Computed values

With MACE-MPA-0 (machine-learned potential), we obtain for Ti3Cu (Pm-3n) a heat of formation of -0.05 eV atom⁻¹.